Simulation summary

Task: estimate the DFT (r2SCAN) result for the (110) surface of Ti4CuGa5 (space group P4/m) (13.1 Å film).
Answer: average nearest-neighbor distance ⟨dNN⟩ 2.628 Å, slab thickness d between the centres of the outermost atoms 11.97 Å and smallest interatomic separation 2.435 Å

Q: What does DFT (r2SCAN) give for monoclinic ordered Sc₀.₄In₀.₂Ga₀.₄N(010) surface (space group C2/m) (film 9.0 angstroms in thickness)?
A: The average nearest-neighbor distance ⟨dNN⟩ is 2.113 Å, the slab thickness d between the centres of the outermost atoms is 6.886 Å and the smallest interatomic separation is 2.059 Å.